Computed values

crystal	space group	theory	result
La₄Nb₄W₅O₂₇	P-3c1	r²SCAN	net magnetic moment 0.00 μB/atom
ordered AgInTe₁.₅Se₀.₅	C2	r2SCAN+rVV10	density 5.90 g/cm³; energy above competing phases 6 meV/atom; cohesive energy 3.09 eV/atom
ZrSnTe₃	Pnma	HSE06	formation energy -0.74 eV/atom
LaMo2Be2B4	Immm	a learned potential, on a structure that the potential relaxed and DFT didn't	volume by a learned potential, on a structure that it relaxed and DFT didn't 11.36 Å³ per atom; formation energy by a learned potential, on a structure that it relaxed and DFT didn't -0.392 eV per atom; energy above rivals by a learned potential, on a structure that it relaxed and DFT didn't 78 meV per atom